{"formula": "Nd5Bi3", "sg": "#193", "xc": "r2SCAN+rVV10", "enthalpy of formation [eV atom⁻¹]": -0.97}
{"formula": "Mn3WO6", "sg": "#146", "xc": "r2SCAN+U", "shear elastic modulus [GPa]": 52, "Young's modulus E [GPa]": 140}
{"formula": "Li2In", "sg": "#63", "xc": "r2SCAN meta-GGA", "enthalpy of formation [eV atom⁻¹]": -0.36}
{"formula": "Nb10Si6N", "sg": "#162", "xc": "r2SCAN meta-GGA", "volume [A^3/atom]": 15.2}